Crystal	Symmetry	Functional	Result
Ba3SrH6N2Se12	P-6	r²SCAN	electron band mass 0.49 m0
Cd3HgTe3S	Cm	GGA-PBEsol	ΔH_f -0.33 eV/atom